We ran rVV10 on SnGePb in P3m1 and found that its near-Fermi-level density of states (DOS, window half-width ≈ 0.4 eV) is 0.402 states/eV per atom.